First-principles data

HSE06 run on tetragonal Ca-Mg-Zn-Al compound CaMgZn2Al (I-4m2), neutral aluminum vacancy defect, 25-site supercell finished: density of states within about 0.4 eV of the Fermi level = 0.416 states/eV per atom
r2SCAN run on hexagonal Au-Ga-Bi compound Au9Ga2Bi (P6/mmm), zinc substitutional on gallium, on 1 of 6 sublattice sites finished: lattice constant a = 8.812 Å, lattice constant c = 3.312 Å, mean distance from the doped site to its 9 nearest neighbours = 2.696 Å, change in volume per atom = -0.229 %
HSE06+D3(BJ) run on monoclinic Bi3 Sb1 Se3 Te3 (Cm), arsenic substitutional on bismuth (site 1 of 3), on 1 of 12 sublattice sites finished: theoretical widest gap near the Fermi level = 0.620 eV, theoretical gap between filled and empty levels = 0.620 eV
PBEsol run on hexagonal scandium rhodium aluminum silicide (Sc3RhAl3Si2) (P-62m) finished: elastic constant C33 = 213.0 GPa, elastic constant C44 = 107.0 GPa, Poisson's ratio (Hill average) = 0.208, longitudinal speed of sound in a polycrystal = 7.495 km/s, transverse speed of sound in a polycrystal = 4.551 km/s, elastic Debye temperature = 586.0 K
r2SCAN+SOC run on tetragonal Mg-Y-Ag compound Mg2Y3Ag (P4/mmm) finished: density of states within about 0.2 eV of the Fermi level = 0.891 states/eV per atom
PBEsol run on hexagonal La-Pd-In compound LaPd3In2 (P6_3/mmc) finished: formation energy = -0.70 eV/atom
SOGGA11 run on InGa4As2Sb3 (R3m), P substituting for Sb (site 3 of 3), 1 in 9 (remark: doubtful: it includes the strain energy of another functional's geometry) finished: substitution energy = -0.56 eV
WC run on monoclinic titanium gallium fluoride (TiGaF5) (C2/c), neutral gallium antisite on the titanium site, 28-site supercell finished: theoretical widest gap near the Fermi level = 1.596 eV, theoretical gap between filled and empty levels = 0.800 eV
r2SCAN run on tetragonal Ti-Cu-Al compound Ti7Cu3Al4 (P4mm) finished: lattice constant a = 2.801 Å, lattice constant c = 27.06 Å
vdW-DF2 run on trigonal ordered W0.25Mo0.75SSe0.5Te0.5 (P3m1), neutral selenium antisite on the sulfur site (site 1 of 4), 36-site supercell, all Δμ = 0 relative to the elemental phases (remark: doubtful: it includes the strain energy of another functional's geometry) finished: formation energy = 0.78 eV
SevenNet-l3i5 (machine-learned potential) run on rhombohedral Mg-Y-Co-Cu compound MgYCo3Cu (R3m) finished: volume = 14.6 Å³/atom
r2SCAN run on hexagonal cobalt molybdenum arsenide (CoMoAs2) (P6_3/mmc), (10-10) facet, 14.8 Å thick layer finished: density of states within about 0.2 eV of the Fermi level = 0.614 states/eV per atom
PBEsol run on monoclinic Mo-W-Co-Pt compound MoWCo3Pt4 (Cm) finished: volume = 13.5 Å³/atom
PBEsol run on trigonal Ba-La-Pd-Ga compound BaLaPd2Ga2 (P-3m1), (11-20) facet, 6.8 Å thick layer finished: surface energy = 0.97 J/m2
r2SCAN+rVV10 run on zinc-blende gallium(III) phosphide (F-43m), copper substitutional on gallium, on 1 of 27 sublattice sites (remark: doubtful) finished: substitution energy = 2.07 eV
N12-SX run on orthorhombic Cl1 I2 In1 Pb1 (Cmcm), 2D sheet, 2-layer slab finished: electron affinity = 2.66 eV
PBEsol run on rhombohedral cobalt copper oxide (CoCuO3) (R-3) finished: lowest optical phonon at the zone centre (negative if imaginary) = 159.2 cm⁻¹
DD-r2SCANH run on cubic cesium potassium rhodium chloride (Cs2KRhCl6) (Fm-3m), barium substitutional on potassium, on 1 of 4 sublattice sites finished: theoretical widest gap near the Fermi level = 3.163 eV, net spin moment of the cell = 1 μB, largest spin moment on one atom = 0.321 μB
rVV10 run on monoclinic strontium bismuth oxide (SrBi2O4) (C2/m) finished: theoretical widest gap near the Fermi level = 2.298 eV, theoretical gap between filled and empty levels = 2.298 eV
r2SCAN run on monoclinic calcium scandium indium oxide (Ca2ScIn3O8) (Cm) (remark: doubtful) finished: hole mass (harmonic mean over directions) = 2.386 m_e
PBEsol run on rhombohedral V-Co compound V7Co6 (R-3m) finished: theoretical band gap = 0.00 eV
r2SCAN run on trigonal C8 Si7 Ti1 (P3m1) finished: lattice constant a = 3.100 Å, lattice constant c = 20.49 Å
HSE06 run on monoclinic cadmium zinc telluride (Cd2ZnTe3) (Cc) finished: mean distance from Zn to its 4 nearest neighbours = 2.672 Å
HSE12s run on orthorhombic yttrium copper silicide (YCuSi) (Pmmm) finished: density of states within about 0.4 eV of the Fermi level = 0.374 states/eV per atom